First-principles data

1. MFM capacitor at V = 0 (film: Pca21 Hf₀.₅Zr₀.₅O₂ (001), both electrodes: W (110)), 8 cation planes thick, ordered alloy, bcc W strained to fit the film, abrupt single-domain model, polarization counted from cubic fluorite, with 1/2 O removed and 1/2 F added for each outermost cation at its top interface, at the bottom electrode: RPBE on r2SCAN+rVV10 geometries (remark: the same calculation in r2SCAN+rVV10 missed its lab check; includes any change in the interface's bonding) electron barrier change ΔΦ_n upon polarization switching (away from the electrode minus toward it) -0.23 eV